First-principles data

RuB2 [Pmmn], +2.25% shear strain between [001] and [100] by DFT-r2SCAN -> near-Fermi-level density of states (DOS, window half-width ≈ 0.2 eV) 0.189 states/eV per atom, E_strain 1.573 meV per atom, τ_shear 2.510 GPa
tetragonal PdNiSn4 [P4/mmm], external pressure of 6 GPa by DFT-r2SCAN -> near-Fermi-level density of states (DOS, window half-width ≈ 0.2 eV) 0.364 states/eV per atom
tetragonal SrNiGe3 [I4mm] by N12 -> near-Fermi-level density of states (DOS, window half-width ≈ 0.2 eV) 0.325 states/eV per atom
orthorhombic BaSrZnGe [Amm2], at the lattice parameters of BaSrSnGe by MS-B86bl -> near-Fermi-level density of states (DOS, window half-width ≈ 0.2 eV) 0.733 states/eV per atom, average vF 2.272 10⁵ m/s
CuSn5 [Cmmm], on the lattice of AgSn5 by DFT-HSE06 (remark: doubtful: it relaxed to a cell whose proportions differ from the given one's by over 8%) -> near-Fermi-level density of states (DOS, window half-width ≈ 0.2 eV) 0.446 states/eV per atom
orthorhombic InAlP2 [Pmmn] by DFT-PBEsol -> near-Fermi-level density of states (DOS, window half-width ≈ 0.2 eV) 0.456 states/eV per atom
hexagonal Sb2Te by LDA+SOC -> near-Fermi-level density of states (DOS, window half-width ≈ 0.2 eV) 0.075 states/eV per atom
AgPdH3 [P63/mmc], on the lattice of KPdH3 by MGGAC -> near-Fermi-level density of states (DOS, window half-width ≈ 0.2 eV) 0.101 states/eV per atom
cubic LiAgZnIn [F-43m] by DFT-PBEsol -> near-Fermi-level density of states (DOS, window half-width ≈ 0.2 eV) 0.250 states/eV per atom, average vF 12.47 10⁵ m/s, G_VRH 17.92 GPa, E_Hill 49.38 GPa, stiffness matrix element C11 70.00 GPa, stiffness matrix element C12 65.80 GPa
trigonal Ge2Bi2O5 [P-3m1] by r²SCAN+rVV10 -> near-Fermi-level density of states (DOS, window half-width ≈ 0.2 eV) 0.104 states/eV per atom
hexagonal VCrIr3Mn3 [P-6m2] by DFT-PBEsol -> near-Fermi-level density of states (DOS, window half-width ≈ 0.2 eV) 1.295 states/eV per atom, G_VRH 167.6 GPa, E_Hill 428.8 GPa, stiffness matrix element C11 549.3 GPa, stiffness matrix element C12 226.0 GPa, stiffness matrix element C13 193.8 GPa
monoclinic Pd4AuSn [C2/m] by r²SCAN+SOC -> near-Fermi-level density of states (DOS, window half-width ≈ 0.2 eV) 0.388 states/eV per atom
trigonal SnGeSi [P3m1], +2% biaxial (0001) strain at constant perpendicular cell length by DFT-r2SCAN -> near-Fermi-level density of states (DOS, window half-width ≈ 0.2 eV) 0.035 states/eV per atom, E_strain 9.851 meV per atom, mean in-plane stress σ∥ (positive = tensile) 2.923 GPa
rhombohedral Pt2Au3 [R-3m] by optB86b-vdW -> near-Fermi-level density of states (DOS, window half-width ≈ 0.2 eV) 0.463 states/eV per atom
HfPd3Au2 [Cmmm] by BEEF-vdW -> near-Fermi-level density of states (DOS, window half-width ≈ 0.2 eV) 0.318 states/eV per atom
hcp Au [P6_3/mmc] by r²SCAN+rVV10 -> near-Fermi-level density of states (DOS, window half-width ≈ 0.2 eV) 0.278 states/eV per atom